{"compound": "Y₄RhIn₁₂", "space_group": "Im3̄m, No. 229", "method": "r2SCAN", "states at the Fermi level per eV per atom of its element (Y 4d)": 0.40, "states at the Fermi level per eV per atom of its element (Rh 4d)": 0.26, "states at the Fermi level per eV per atom of its element (In 5s)": 0.045, "states at the Fermi level per eV per atom of its element (In 5p)": 0.17}